- CoNb2O6 (C2/m): PBEsol lowest optical phonon at the zone centre (negative if imaginary) -82.68 cm⁻¹
- rhombohedral CS14 (R-3m, #166), at 1 GPa: HSE06+D3 lowest optical phonon at the zone centre (negative if imaginary) 30.83 cm⁻¹
- tetragonal CoMnP (P4/nmm, #129): MACE-MPA-0 (machine-learned potential) lowest optical phonon at the zone centre (negative if imaginary) 142.5 cm⁻¹
- trigonal Ag2As2BaCa (P-3m1, #164): PBEsol lowest optical phonon at the zone centre (negative if imaginary) 29.42 cm⁻¹
- Zr4FePdP2 (Pm): PET-OMat-S (machine-learned potential) lowest optical phonon at the zone centre (negative if imaginary) 101.5 cm⁻¹
- triclinic Fe4O13Sb5 (P-1, #2): PBEsol (remark: not the ground state) lowest optical phonon at the zone centre (negative if imaginary) -28.25 cm⁻¹
- tetragonal CaN4SrTi2 (P4mm, #99): MACE-MPA-0+D3(BJ) (machine-learned potential) lowest optical phonon at the zone centre (negative if imaginary) 100.0 cm⁻¹
- tetragonal Co4Pt3 (I4/mmm, #139): MACE-MPA-0 (machine-learned potential) lowest optical phonon at the zone centre (negative if imaginary) 61.62 cm⁻¹
- tetragonal Pb6SSe6TeZn2 (I4mm, #107): SevenNet-0 (machine-learned potential) lowest optical phonon at the zone centre (negative if imaginary) -112.8 cm⁻¹
- monoclinic Ge4Se5Sn (C2/m, #12): SevenNet-l3i5 (machine-learned potential) lowest optical phonon at the zone centre (negative if imaginary) -80.14 cm⁻¹
- tetragonal AsSeTa (P4/nmm, #129): r²SCAN lowest optical phonon at the zone centre (negative if imaginary) 48.10 cm⁻¹
- L10 NiPd: PET-OMat-S (machine-learned potential) lowest optical phonon at the zone centre (negative if imaginary) 180.5 cm⁻¹
- trigonal Cr2GaInO8 (P-3m1, #164): SevenNet-l3i5 (machine-learned potential) lowest optical phonon at the zone centre (negative if imaginary) -77.70 cm⁻¹
- cubic O3TiV (Pm-3m, #221): PBEsol (remark: not the ground state) lowest optical phonon at the zone centre (negative if imaginary) -182.6 cm⁻¹
- monoclinic C4H7BrINS2 (Cc, #9): r2SCAN+D3(BJ) lowest optical phonon at the zone centre (negative if imaginary) 31.57 cm⁻¹
- tetragonal Mg2S4Sn (I-42m, #121): BLYP+D3(BJ) lowest optical phonon at the zone centre (negative if imaginary) 109.1 cm⁻¹